DFT-LDA gives HfZr₄PtS₁₂ in No. 12 (remark: doubtful: it includes the strain energy of another functional's geometry) a formation energy from the elements of -1.61 eV/atom. DFT (PBEsol) gives a TiAu₄(100) slab in No. 87 (6.5 Å film) a γ_surf of 1.90 J m⁻². r2SCAN+D3(BJ) predicts that a Ba₂YO₃F(100) slab in No. 129 (8.7 Å film) has an electron affinity of 0.71 eV. DFT (PBEsol) gives a Pd₅Au₄Ag₂(100) slab in No. 2 (4.8 Å film) a workfunction of 5.31 eV. r2SCAN+D3(BJ)-ATM gives Mg₂CuAs₂O₈ in No. 2 a magnetic moment of 0.08 μB/atom. DFT (PBEsol) predicts that TaRh₂Al in No. 123 has a formation energy from the elements of -0.81 eV/atom. optB88-vdW gives an Au atom occupying a Pt lattice site (site 1 of 2) in D024 TiPt₃ in No. 194 (8.33% Au) a mean density of states in a window of roughly ±0.4 eV centred on EF of 0.653 states/eV per atom. hybrid DFT (HSE06) predicts that La2ScTe2S2 in I4/mmm has a mean density of states in a window of roughly ±0.4 eV centred on EF of 0.462 states/eV per atom. DFT (r2SCAN) predicts that Cu₄Zn₂SnPbS₈ in No. 6 has a volume per atom of 20.2 Å³/atom. DFT (r2SCAN) predicts that a neutral In-site vacancy in ordered Sc₀.₃₇₅In₀.₃₇₅Al₀.₂₅N in No. 156 (32-atom cell, from the pure elements) has a ΔEf of 6.04 eV. DFT (PBEsol) gives TiRhZn in No. 164 a mean density of states in a window of roughly ±0.4 eV centred on EF of 0.576 states/eV per atom. r2SCAN+D3(BJ) gives neutral Sn on the Bi site in Sn₂BiSbSe₅ in No. 8 (36-atom cell, from the pure elements) (remark: doubtful: it includes the strain energy of another functional's geometry) a ΔEf of -0.09 eV.